Simulation summary

## cubic CoSi₂ [Fm3̄m], native Si interstitial, interstitial void site, not a split interstitial, lowest-energy configuration found
r2SCAN + dilute-defect thermodynamics results
remark: not checked against measurements
Arrhenius formation energy at 300 °C at exact stoichiometry: 2.38 eV
apparent activation energy of defect formation at 300 °C for a 0.2 at.% Co excess: 2.69 eV
apparent activation energy of defect formation at 300 °C for a 0.2 at.% Si excess: 2.19 eV

## tetragonal Ru₂Al₃ [I4/mmm], Ru antisite on the Al site, 2-fold Wyckoff position with site symmetry 4/mmm
PBEsol + dilute-defect thermodynamics results
remark: not checked against measurements; uses lower magnetic states in which it wasn't relaxed
Arrhenius formation energy at 300 °C at exact stoichiometry: 1.86 eV
apparent activation energy of defect formation at 300 °C for a 0.2 at.% Al excess: 3.70 eV
apparent activation energy of defect formation at 300 °C for a 0.2 at.% Ru excess: 0.02 eV

## OsAl [Pm-3m], interstitial Al, Al-Al dumbbell on Al's site, oriented about ⟨110⟩
r2SCAN + dilute-defect thermodynamics results
remark: not checked against measurements; uses lower magnetic states in which it wasn't relaxed
Arrhenius formation energy at 300 °C at exact stoichiometry: 5.88 eV
apparent activation energy of defect formation at 300 °C for a 0.2 at.% Al excess: 5.38 eV
apparent activation energy of defect formation at 300 °C for a 0.2 at.% Os excess: 6.39 eV

## TiSi2 [Fddd], interstitial Si, in an open site, not as a dumbbell, lowest such form found, with a the shortest axis and c the longest
PBEsol + dilute-defect thermodynamics results
remark: not checked against measurements
Arrhenius formation energy at 300 °C at exact stoichiometry: 2.55 eV
apparent activation energy of defect formation at 300 °C for a 0.2 at.% Si excess: 1.60 eV
apparent activation energy of defect formation at 300 °C for a 0.2 at.% Ti excess: 3.39 eV

## tetragonal Al₃Zr [I4/mmm], Zr antisite on the Al site, Al3Zr-type (D0_23) structure, site symmetry -4m2, multiplicity 4
r2SCAN + dilute-defect thermodynamics results
remark: not checked against measurements
Arrhenius formation energy at 300 °C at exact stoichiometry: 1.98 eV
apparent activation energy of defect formation at 300 °C for a 0.2 at.% Al excess: 4.09 eV
apparent activation energy of defect formation at 300 °C for a 0.2 at.% Zr excess: 0.34 eV

## RuAl [Pm-3m], interstitial Al, Al-Al dumbbell on Al's site, oriented about ⟨110⟩
PBEsol + dilute-defect thermodynamics results
remark: not checked against measurements; uses lower magnetic states in which it wasn't relaxed
Arrhenius formation energy at 300 °C at exact stoichiometry: 5.56 eV
apparent activation energy of defect formation at 300 °C for a 0.2 at.% Al excess: 4.98 eV
apparent activation energy of defect formation at 300 °C for a 0.2 at.% Ru excess: 6.13 eV

## tetragonal Re₂Al [I4/mmm], native Al interstitial, mixed Al-Re split interstitial at Re site, most stable configuration found
PBEsol + dilute-defect thermodynamics results
remark: not checked against measurements
Arrhenius formation energy at 300 °C at exact stoichiometry: 7.63 eV
apparent activation energy of defect formation at 300 °C for a 0.2 at.% Al excess: 6.69 eV
apparent activation energy of defect formation at 300 °C for a 0.2 at.% Re excess: 8.57 eV

## trigonal Ni₂Al₃ [P3̄m1], native Al interstitial, interstitial void site, not a split interstitial, lowest-energy configuration found
PBEsol + dilute-defect thermodynamics results
remark: not checked against measurements
Arrhenius formation energy at 300 °C at exact stoichiometry: 0.53 eV
apparent activation energy of defect formation at 300 °C for a 0.2 at.% Al excess: 0.32 eV
apparent activation energy of defect formation at 300 °C for a 0.2 at.% Ni excess: 0.88 eV

## cubic PtAl [P2₁3], native Al interstitial, interstitial void site, not a split interstitial, lowest-energy configuration found
PBEsol + dilute-defect thermodynamics results
remark: not checked against measurements
Arrhenius formation energy at 300 °C at exact stoichiometry: 5.11 eV
apparent activation energy of defect formation at 300 °C for a 0.2 at.% Al excess: 3.96 eV
apparent activation energy of defect formation at 300 °C for a 0.2 at.% Pt excess: 5.89 eV

## TaSi2 [P6222], Si on Ta's site
r2SCAN + dilute-defect thermodynamics results
remark: not checked against measurements
Arrhenius formation energy at 300 °C at exact stoichiometry: 3.40 eV
apparent activation energy of defect formation at 300 °C for a 0.2 at.% Si excess: 0.40 eV
apparent activation energy of defect formation at 300 °C for a 0.2 at.% Ta excess: 6.79 eV

## tetragonal Al₃V [I4/mmm], native Al interstitial, (Al-Al)_Al dumbbell interstitial, ~⟨001⟩ orientation, D0₂₂ lattice
r2SCAN + dilute-defect thermodynamics results
remark: not checked against measurements; uses lower magnetic states in which it wasn't relaxed
Arrhenius formation energy at 300 °C at exact stoichiometry: 5.13 eV
apparent activation energy of defect formation at 300 °C for a 0.2 at.% Al excess: 4.67 eV
apparent activation energy of defect formation at 300 °C for a 0.2 at.% V excess: 5.47 eV

## cubic RhSi [P2₁3], native Si interstitial, silicon split-interstitial pair on the silicon sublattice, minimum-energy dumbbell found
r2SCAN + dilute-defect thermodynamics results
remark: not checked against measurements
Arrhenius formation energy at 300 °C at exact stoichiometry: 5.54 eV
apparent activation energy of defect formation at 300 °C for a 0.2 at.% Rh excess: 6.62 eV
apparent activation energy of defect formation at 300 °C for a 0.2 at.% Si excess: 4.41 eV

## cubic Al₃Li [Pm3̄m], native Li interstitial, two Li atoms sharing one Li site, pair axis roughly ∥ ⟨001⟩
PBEsol + dilute-defect thermodynamics results
remark: not checked against measurements
Arrhenius formation energy at 300 °C at exact stoichiometry: 1.95 eV
apparent activation energy of defect formation at 300 °C for a 0.2 at.% Al excess: 2.00 eV
apparent activation energy of defect formation at 300 °C for a 0.2 at.% Li excess: 1.91 eV

## cubic Mo₃Si [Pm3̄n], Mo vacancy defect
r2SCAN + dilute-defect thermodynamics results
remark: this method missed its lab check on diffusion in compounds
Arrhenius formation energy at 300 °C at exact stoichiometry: 2.03 eV
apparent activation energy of defect formation at 300 °C for a 0.2 at.% Mo excess: 2.51 eV
apparent activation energy of defect formation at 300 °C for a 0.2 at.% Si excess: 1.55 eV

## orthorhombic HfSi [Pnma], Si vacancy defect
r2SCAN + dilute-defect thermodynamics results
remark: this method missed its lab check on diffusion in compounds
Arrhenius formation energy at 300 °C at exact stoichiometry: 2.26 eV
apparent activation energy of defect formation at 300 °C for a 0.2 at.% Hf excess: 0.00 eV
apparent activation energy of defect formation at 300 °C for a 0.2 at.% Si excess: 3.99 eV

## cubic Al₂Y [Fd3̄m], native Y interstitial, interstitial void site, not a split interstitial, lowest-energy configuration found
r2SCAN + dilute-defect thermodynamics results
remark: not checked against measurements
Arrhenius formation energy at 300 °C at exact stoichiometry: 6.41 eV
apparent activation energy of defect formation at 300 °C for a 0.2 at.% Al excess: 7.59 eV
apparent activation energy of defect formation at 300 °C for a 0.2 at.% Y excess: 5.00 eV